1. MgMn₂P₂O₈F₂ (P1), neutral V_F (next to 1 Mg and 1 Mn), 30-site supercell: DFT-LDA cell spin magnetic moment 17 Bohr magnetons, largest atomic spin magnetic moment 4.436 Bohr magnetons
2. Ni₃Cu₃S₈ (R3̄m), Li_Cu (6-fold site), site fraction 1/6: MACE-MPA-0 (machine-learned potential) ΔE_sub -1.07 eV
3. graţianite (MnBi₂S₄), neutral V_Bi (7-fold site), 28-site supercell: DFT-LDA (remark: not the ground state) cell spin magnetic moment 17 Bohr magnetons, largest atomic spin magnetic moment 4.361 Bohr magnetons
4. Lu₆PS₄ (Cmcm): r²SCAN V/N 20.2 Å3/atom